When Fm3̄m RbCl(100) grown on P4̄m2 InGaSb₂(100) [zincblende (110)], lattice match 3 is calculated with r2SCAN+rVV10, the work of separation is 0.199 J m⁻², the smallest cross-interface atomic separation is 2.77 angstrom and the interface dipole Δ is -1.17 eV.
When R3̄c Ni₃C(011̄2) grown on Pmc2₁ AlGaN₂(010) [wurtzite (10-10)] is calculated with r2SCAN+rVV10 (remark: this method failed a lab check: work of separation), the work of separation is 2.65 J m⁻².
When P-3m1 La2O3(0001) on I41/a SrWO4(112) is calculated with r2SCAN+rVV10 with HSE06 band edges, the E_v(film) - E_v(substrate) is 1.38 eV and the E_c(film) - E_c(substrate) is 0.708 eV.
When Fm3̄m PtIn₂(111)/P6₃/mmc GaS(0001) is calculated with r2SCAN+rVV10 with HSE06 band edges (remark: this method failed a lab check: a barrier's change between two metals on one substrate), the barrier height Φ_Bn is 0.231 eV and the barrier height Φ_Bp is 2.05 eV.
We ran HSE06 + SOC on the interface of Cd₀.₅Zn₀.₅Se with Zn₀.₂₅Cd₀.₁₂₅Mg₀.₆₂₅Se, coherently strained to (001)-oriented InP and found that its E_c(second layer) - E_c(first layer) is 0.592 eV, its E_v(first layer) - E_v(second layer) is 0.474 eV, its calculated energy gap of the first layer is 1.75 eV and its calculated energy gap of the second layer is 2.82 eV.
We ran r2SCAN+rVV10 on Fm3̄m NaI(100) grown on P3̄m1 CaMg₂Sb₂(101̄1) and found that its work of separation is 0.370 J m⁻², its smallest cross-interface atomic separation is 2.90 angstrom and its interface dipole Δ is -0.482 eV.
We ran r2SCAN+rVV10 with HSE06 band edges on I4/m Ti₅Te₄(110)/P6₃/mmc BN(0001), lattice match 2 (remark: this method failed a lab check: a barrier's change between two metals on one substrate) and found that its barrier height Φ_Bn is 2.48 eV and its barrier height Φ_Bp is 3.04 eV.
When the Fm3̄m MgO(100)/Ia3̄ Y₂O₃(110) heterojunction is calculated with r2SCAN+rVV10 with HSE06 band edges, the E_v(film) - E_v(substrate) is 0.0689 eV and the E_c(film) - E_c(substrate) is 1.08 eV.
We ran r2SCAN+rVV10 with HSE06 band edges on P3̄m1 NiTe₂(0001)/Fm3̄m MgS(100) (remark: this method failed a lab check: a barrier's change between two metals on one substrate) and found that its barrier height Φ_Bn is 2.32 eV and its barrier height Φ_Bp is 1.51 eV.
We ran PBE0 on Mg₆CdZnO₈ (space group #123) and found that its E_g (PBE0) is 3.68 eV.
We ran r2SCAN+rVV10 on Fm3̄m Ir(100) grown on Pnma SrZrO₃(010) and found that its smallest cross-interface atomic separation is 2.08 angstrom and its interface dipole Δ is 1.94 eV.
We ran r2SCAN meta-GGA on ZnInNS (space group #33) and found that its calculated lowest direct bandgap is 1.10 eV.
We ran r2SCAN+rVV10 with HSE06 band edges on Immm V₃B₄(110)/Pm3̄m BaSnO₃(100), lattice match 2 (remark: this method failed a lab check: a barrier's change between two metals on one substrate) and found that its barrier height Φ_Bn is -0.487 eV and its barrier height Φ_Bp is 3.07 eV.
We ran r2SCAN+rVV10 with HSE06 band edges on Fm3̄m Pb(111)/P6₃mc GaN(101̄0) (remark: this method failed a lab check: a barrier's change between two metals on one substrate) and found that its barrier height Φ_Bn is 1.04 eV and its barrier height Φ_Bp is 2.16 eV. Experiment gives Pb on GaN a Schottky barrier for electrons of 0.73 eV ((0001) face, laterally homogeneous, extrapolated to n=1, I/V).
We ran HSE06 + SOC on Zn0.5Cd0.5Te/MgSe0.25Te0.75 on Zn0.5Cd0.5Te(001) and found that its E_c(second layer) - E_c(first layer) is 0.481 eV, its E_v(first layer) - E_v(second layer) is 0.806 eV, its calculated energy gap of the first layer is 1.56 eV and its calculated energy gap of the second layer is 2.84 eV.
We ran r2SCAN with HSE06 band edges on GaP(110) with a CoSi₂ overlayer (remark: this method failed a lab check: a barrier's change between two contacts on one III–V crystal; this method failed a lab check: a barrier's change between two nitrides or other such compounds on Si or Ge) and found that its barrier height Φ_Bn is 1.33 eV and its barrier height Φ_Bp is 0.902 eV.